AgInS2 (silver indium sulfide) (No. 156) | PET-OMAD-S (machine-learned potential) | G_Hill 16.46 GPa | Young's modulus (Voigt–Reuss–Hill average) 45.83 GPa | elastic stiffness constant C11 89.77 GPa | elastic stiffness constant C12 54.96 GPa | elastic stiffness constant C13 54.59 GPa | elastic stiffness constant C33 139.1 GPa